chalcopyrite ZnSiAs2 (space group I-42d)
functional: derived from AMSET without the carriers' screening of phonons (r2SCAN's bands fitted to HSE06's, with spin-orbit coupling), and from the phonons' Boltzmann equation (r2SCAN)
peak figure of merit with electrons at 300 K for the calculated lattice: 0.0457